Task: estimate the r2SCAN meta-GGA result for HfN$_{2}$ in I4/mcm, tetragonal.
Answer: cell volume per atom 9.7 A^3/atom

Q: What does r2SCAN meta-GGA give for SiNCl in Pmmn, orthorhombic?
A: The optical permittivity ε$_{opt}$ is 3.26.

Q: What does GW (G0W0 from r2SCAN) give for ZnRh$_{2}$O$_{4}$ spinel?
A: The calculated bandgap is 2.34 eV.
Measurements on it find a band gap of 2.2 eV (spinel, approximate).

Task: estimate the anisotropic Eliashberg theory in PBEsol result for Ru$_{2}$Pd$_{2}$Be$_{3}$ in I4/mmm, tetragonal.
Answer: anisotropic Eliashberg T$_{c}$ 2.4 K